DFT-r2SCAN run on Hf9Zr13Ta2N24 in P3, far pair finished: shortest distance between the two Ta atoms = 6.305 Å
DFT-r2SCAN run on Sc7TaPt2Pd4Zn2 in Cm, no. 8, close pair finished: shortest distance between the two Ta atoms = 2.717 Å
DFT-r2SCAN run on tantalum titanium nitride TaTi7N4 in C2/m, no. 12, far pair finished: shortest distance between the two Ta atoms = 4.197 Å